DFT results

When the (100) surface of SrMg2PtSi [I4mm] (4.4 Å film) is calculated with r2SCAN+D3(BJ), the E_surf is 1.16 J m⁻².
We ran HSEsol on a (110) slab of NbRh [#51] (5.1 Å thin film) (remark: doubtful: it includes the strain energy of another functional's geometry) and found that its E_surf is 2.75 J m⁻².
When a (100) slab of La4Cu2O [#139] (12.3 Å thin film) is calculated with r2SCAN, the E_surf is 0.89 J m⁻².
When a (010) slab of WIrRh [#11] (8.7 Å thin film) is calculated with r2SCAN, the E_surf is 2.74 J m⁻².